First-principles data

When SrAgAuSiTe3Se (space group P1, #1) is calculated with PBEsol (remark: doubtful: the cell and its end members may not have kept one structure), the enthalpy of mixing ΔH_mix from the P1 end members SrAg2SiTe3Se and SrAu2SiTe3Se is -9.899 meV atom⁻¹.